First-principles data

| crystal | space group | case | functional | remark | distance from the Cl defect atom to the nearest Co site of the perfect lattice [Å] |
|---|---|---|---|---|---|
| CoSi2 | Fm-3m | one excess Cl atom, having taken the site of one Co, which it pushed off | r²SCAN | probably only metastable against splitting into two defects | 0.39 |